Calculated properties

compound & symmetry & system & method & calculated energy gap [eV] & observed \\
\hline
rhombohedral TaMoS2Se2 & R3m & - & HSE06+D3(BJ) & 0.00 & - \\
C8H28F6N2O4V2 & P-1 & at 0.5 GPa & HSE06+D3(BJ) & 4.51 & - \\
tetragonal Li5HCl4 & I4/mmm & uniaxial [110] strain of +2% & WC & 4.56 & - \\
triclinic C18H18Cl2N2O2 & P-1 & -1% biaxial strain parallel to (010) & HSE06+D3(BJ) & 3.81 & - \\
WPd3Rh5 & Imm2 & - & optB88-vdW & 0.00 & - \\
fergusonite LuNbO4 & C2/c & +2% uniaxial strain along [010], other dimensions held & HSE12s+SOC & 5.61 & - \\
tetragonal CsK2AsO4 & I-42m & uniaxial [110] strain of -1% & HSE06 hybrid DFT & 5.21 & - \\
Cu2ZnGeSe4 & Pmn21 & - & rSCAN & 0.20 & Cu2ZnGeSe4 (phase not stated): band gap 1.57 eV (300 K, direct, average or recommended value) \\